Simulation summary

| Compound | Symmetry | Functional | Hole conductivity effective mass (directional harmonic mean) [m₀] |
|---|---|---|---|
| rhombohedral ZnCd<sub>2</sub>MgSe<sub>4</sub> | R3m, rhombohedral | r2SCAN+D3(BJ) | 0.360 |